First-principles data

wurtzite Al0.75Sc0.25N doped with 8.33% La on the cation sites, (0001) film at -1% biaxial strain, one quasi-random Al32Sc12La4N48 cell; r2SCAN+rVV10 (remark: not checked against measurements); static permittivity perpendicular to c (at fixed strain): 10.75; static permittivity along c (at fixed strain): 14.28